Si on C's site near the interface of nitrided SiO2 on the polar faces of 4H-SiC, 3.8 Å into the 4H-SiC from interface 1, the Si face, (0001), of 4H-SiC against nitrided SiO2, at a site bonded to 4 Si by HSE06 hybrid DFT (remark: one site in one model; this method missed its lab check) → Fermi contact coupling of 29Si at the atom carrying the most spin, charge state +1 -3.3 MHz